DFT results

At the r²SCAN level, ordered Ga0.75Al0.25P0.5Sb0.5 (space group Amm2, #38) (remark: without LO-TO splitting) shows a highest optical phonon frequency at Γ of 388 1/cm.

At the optB88-vdW level, an atomically thin sheet of ordered AlSe0.5S0.5 shows a lowest ω_opt(Γ) (< 0 if imaginary) of 78.11 1/cm.

At the GGA-PBEsol level, GeHfO4 (space group Cmmm) (remark: doubtful: it includes the strain energy of another functional's geometry) shows a formation enthalpy of -2.56 eV/atom.

At the GGA-PBE level, C (space group Fd-3m) (+1% biaxial strain in the (001) plane, other dimensions held) shows a strain energy per atom of 3.939 meV/atom and an average in-plane stress (σxx + σyy)/2 (tensile > 0) of 11.29 GPa.